crystal  space group  theory  birefringence at the HSE06 level  refractive index n (HSE06)  expt.
Al2GeS  I-42d  HSE06, on the structure from r²SCAN, of the electrons alone, at long wavelengths  0.081  2.946  -
Gd3InO6  Ia-3  HSE06, on the structure from r²SCAN, of the electrons alone, at long wavelengths  0.000  1.954  -
zirconium trisulphide (ZrS3)  P21/m  HSE06, on the structure from r²SCAN+rVV10, of the electrons alone, at long wavelengths  0.501  2.556  -
Sc4C3  I-43d  HSE06, on the structure from r²SCAN, of the electrons alone, at long wavelengths  0.000  3.689  -
RuSi2  Cmce  HSE06, on the structure from r²SCAN, of the electrons alone, at long wavelengths  0.138  4.040  -
Ba2CuScO4  P4/mmm  HSE06, on the structure from r²SCAN, of the electrons alone, at long wavelengths  0.020  2.016  -
Ba2Bi2O5  P21/c  HSE06, on the structure from r²SCAN+rVV10, of the electrons alone, at long wavelengths  0.171  2.155  -
Tl4Nb2O7  P-3m1  HSE06, on the structure from r²SCAN, of the electrons alone, at long wavelengths  0.098  2.069  -
Zn2TeS  I-42d  HSE06, on the structure from r²SCAN+rVV10, of the electrons alone, at long wavelengths  0.016  2.525  -
In2Te5  C2/m  HSE06, on the structure from r²SCAN+rVV10, of the electrons alone, at long wavelengths  1.108  3.427  -
AgAlTe2  I-42d  HSE06, on the structure from r²SCAN+rVV10, of the electrons alone, at long wavelengths  0.028  2.682  -
AgGaSnSe4  I-4  HSE06, on the structure from r²SCAN, of the electrons alone, at long wavelengths  0.021  2.613  -
Ca3GaN3  C2/m  HSE06, on the structure from r²SCAN, of the electrons alone, at long wavelengths  0.075  2.319  -
alpha-stannous selenide  Pnma  HSE06, on the structure from r²SCAN+rVV10, of the electrons alone, at long wavelengths  0.245  3.801  refractive index 3.595 (long-wavelength limit, n infinity)
ScGaO3  P63/mmc  HSE06, on the structure from r²SCAN, of the electrons alone, at long wavelengths  0.042  1.957  -
CsSb2F7  C2/c  HSE06, on the structure from r²SCAN, of the electrons alone, at long wavelengths  0.058  1.569  -
CsZnBr3  Pnma  HSE06, on the structure from r²SCAN+rVV10, of the electrons alone, at long wavelengths  0.063  1.752  -
Hf3TiO8  P-1  HSE06, on the structure from r²SCAN, of the electrons alone, at long wavelengths  0.090  2.159  -
rutile TiO2  P42/mnm  HSE06, on the structure from r²SCAN, of the electrons alone, at long wavelengths  0.207  2.458  size of the birefringence 0.287 (rutile, at 589 nm), refractive index 2.616 (rutile, at 589 nm, lower of two principal indices)
Hf3ZrO8  P1  HSE06, on the structure from r²SCAN, of the electrons alone, at long wavelengths  0.049  2.118  -
K2NiF4-type Ba2ZrO4  -  HSE06, on the structure from r²SCAN+rVV10, of the electrons alone, at long wavelengths  0.028  1.987  -
BiCuP2S6  R-3  HSE06, on the structure from r²SCAN+rVV10, of the electrons alone, at long wavelengths  0.601  2.579  -
β-PbO  Pbcm  HSE06, on the structure from r²SCAN+rVV10, of the electrons alone, at long wavelengths  0.142  2.431  size of the birefringence 0.2 (massicot), refractive index 2.61 (massicot, at 589 nm)
PoO2  Fm-3m  HSE06, on the structure from r²SCAN+rVV10, of the electrons alone, at long wavelengths  0.000  2.643  -
Ag3Ga(PO4)2  C2/m  HSE06, on the structure from r²SCAN, of the electrons alone, at long wavelengths  0.041  1.865  -
yttrium(III) fluoride (YF3)  Pm-3m  HSE06, on the structure from r²SCAN, of the electrons alone, at long wavelengths  0.000  1.354  YF3 (Pnma): refractive index 1.46 (at 2500 nm)
CdAlSbS  Cc  HSE06, on the structure from r²SCAN+rVV10, of the electrons alone, at long wavelengths  0.050  2.807  -
Mg2Ge3O8  C2/m  HSE06, on the structure from r²SCAN, of the electrons alone, at long wavelengths  0.141  1.790  -
Sb2TeSe2  R-3m  HSE06, on the structure from r²SCAN+rVV10, of the electrons alone, at long wavelengths  1.470  4.980  -
Sc2TiO5  Cmc21  HSE06, on the structure from r²SCAN+rVV10, of the electrons alone, at long wavelengths  0.035  2.010  -
Cu2CdGeTeS3  Cm  HSE06, on the structure from r²SCAN, of the electrons alone, at long wavelengths  0.126  2.771  -
HfSnO4  Cmmm  HSE06, on the structure from r²SCAN, of the electrons alone, at long wavelengths  0.120  1.991  -